[HISS] an As vacancy near the interface of Al2O3 on cation-terminated In0.5Ga0.5As(001), 4.9 Å into the In0.5Ga0.5As from interface 1, the upper cation-terminated (001) face of In0.5Ga0.5As against Al2O3, at a site bonded to 2 Ga + 2 In (remark: one site in one model; one charge is only metastable; includes a wider rearrangement of the stack; not converged with the cell's size; the same calculation in HSE06 missed its lab check): thermodynamic charge-state transition energy (+3/+1) from the valence band top of In0.5Ga0.5As = -0.10 eV, thermodynamic charge-state transition energy (+2/+1) from the valence band top of In0.5Ga0.5As = -0.40 eV, thermodynamic charge-state transition energy (+1/0) from the valence band top of In0.5Ga0.5As = 1.07 eV, thermodynamic charge-state transition energy (0/-1) from the valence band top of In0.5Ga0.5As = 1.02 eV